Computed values

With ωB97M-V/C-PCM//B3LYP-D4, we obtain for the oxidation of the Ge-Ge bond in the Ge(GeH<sub>3</sub>)<sub>3</sub>-GeH<sub>3</sub> cluster (a model for germanium) by H<sub>2</sub>O<sub>2</sub> in the presence of HCl in aqueous medium (3 extra explicit H2O, preassociated etchant at 1 mol/L, concerted oxidation) (remark: this method missed its lab check) a free energy of the pre-reaction complex with respect to the isolated reactants at 25 °C of 45.2 kJ/mol and a free energy of the product complex with respect to the isolated reactants at 25 °C of -301.1 kJ/mol.
With ωB97M-V/SMD//B3LYP-D4, we obtain for aqueous Si-Si bond cleavage of SiH<sub>2</sub>-Si by water with NH<sub>3</sub> assisting, ten-atom silicon cage capped with H, edge site, as on the (100) face (cluster model) (3 additional explicit water molecules, 1 M etchant, direct pathway without adduct formation) (remark: this method missed its lab check) a free energy of the pre-reaction complex with respect to the isolated reactants at 25 °C of 27.7 kJ/mol, a first-step activation free energy measured from the separated reactants (Si–O formation with Si–Si scission and H transfer, 25 °C) of 74.1 kJ/mol, a ΔG(separated reactants → intermediate) at 25 °C, with the bond cleaved and a new substituent on the central atom of 55.7 kJ/mol, a ΔG of TS2 vs. separated reactants (H transfer, 25 °C) of 70.0 kJ/mol and a free energy of the product complex with respect to the isolated reactants at 25 °C of -22.7 kJ/mol.
Calculations on HBr attack on a MoO<sub>2</sub>(OH)-OMoO<sub>2</sub>OH cluster representing MoO<sub>3</sub> with Mo–O bond rupture in aqueous medium (3 additional explicit water molecules, 1 M preassociated etchant, incoming ligand binds to the metal first) with ωB97M-V/C-PCM//B3LYP-D4 (remark: this method missed its lab check; includes the metal's uptake of water; the metal may hold too few waters; forms with a further bridge, which can be much lower, were left out) yield a free energy of the pre-reaction complex with respect to the isolated reactants at 25 °C of -24.8 kJ/mol, a ΔG(INT) relative to isolated reactants (bond unbroken, new metal-bound group other than H₂O, T = 25 °C) of -29.2 kJ/mol and a free energy of the product complex with respect to the isolated reactants at 25 °C of 6.1 kJ/mol.
Calculations on the aqueous oxidation of the Si-P bond of Si(OH)3-PH2 (a cluster model of phosphorus-doped silicon) by HO2⁻ (3 further explicit waters, etchant at 1 mol/L, multistep oxidation) with r2SCAN-D4/SMD//B3LYP-D4 (remark: this method missed its lab check) yield a free energy of the pre-reaction complex with respect to the isolated reactants at 25 °C of -24.7 kJ/mol, a ΔG of TS1 for Si-O bond formation at 25 °C with respect to the separate reactants of 16.2 kJ/mol, a Gibbs energy change from the separated reactants to the first intermediate (adduct) at 25 °C of -0.8 kJ/mol, a ΔG(isolated reactants → transition state 2) for cleavage of the Si–P bond at 25 °C of 17.6 kJ/mol, a Gibbs free energy of the second intermediate (bond cleaved, new group on the central atom) relative to the separated reactants at 25 °C of -22.7 kJ/mol and a Gibbs energy of the third transition state relative to the separated reactants (P-O forming and O-O breaking, 25 °C) of -8.5 kJ/mol.